According to r²SCAN+rVV10, Bi2InTe3 in P-3m1 has a density of 7.75 g/cm³, a cohesive energy of 2.72 eV/atom and a states at Fermi level of 0.55 per eV per atom.
According to DFT (r2SCAN), cesium bismuth double molybdate in Pccm has a density of 5.44 g/cm³, an energy above competing phases of -17 meV/atom and a cohesive energy of 5.14 eV/atom.
According to DFT (r2SCAN), B3HgScZr in P-3m1 has a density of 7.81 g/cm³, an energy above competing phases of 38 meV/atom, a cohesive energy of 5.61 eV/atom and a states at Fermi level of 0.43 per eV per atom.
According to DFT (r2SCAN), MoNiPd in Pmmn has a density of 10.74 g/cm³, an energy above competing phases of 29 meV/atom, a cohesive energy of 4.83 eV/atom and a states at Fermi level of 0.65 per eV per atom.
At the DFT (r2SCAN) level, Ir6K3LaO19 in R3 shows a density of 6.93 g/cm³, an energy above competing phases of 25 meV/atom, a cohesive energy of 4.82 eV/atom and a states at Fermi level of 0.27 per eV per atom.
At the r²SCAN+rVV10 level, Ta4H3 in I-43d shows a density of 15.33 g/cm³, an energy above competing phases of 18 meV/atom, a cohesive energy of 5.98 eV/atom and a states at Fermi level of 0.27 per eV per atom.
According to r²SCAN+rVV10, As4K5 in P21 has a density of 2.64 g/cm³, an energy above competing phases of 94 meV/atom, a cohesive energy of 2.36 eV/atom and a states at Fermi level of 0.12 per eV per atom.
At the r²SCAN+rVV10 level, CsCl-type caesium iodide in Pm-3m shows a density of 4.62 g/cm³, an energy above competing phases of -305 meV/atom and a cohesive energy of 2.92 eV/atom. As measured, it has a density of 4.51 g/cm³ (298 K, unactivated) and a cohesive energy of 124.7 kcal/mol.
According to r²SCANh, HgO32Ti15 in C2/m (non-spin-polarized) has a density of 4.70 g/cm³.
According to DFT (PBEsol), rock-salt germanium(II) selenide in Fm-3m has a density of 5.85 g/cm³, an energy above competing phases of 12 meV/atom and a states at Fermi level of 0.01 per eV per atom. In experiments on GeSe (Pnma), the density is 5.6 g/cm³.
According to DFT (r2SCAN), CsCu5P2Pd in P4/mmm has a density of 6.26 g/cm³, an energy above competing phases of 18 meV/atom, a cohesive energy of 3.70 eV/atom and a states at Fermi level of 0.27 per eV per atom.
According to DFT (r2SCAN), Mg4Rh3Pt9 in Pm-3m has a density of 15.01 g/cm³, an energy above competing phases of 28 meV/atom, a cohesive energy of 5.18 eV/atom and a states at Fermi level of 0.69 per eV per atom.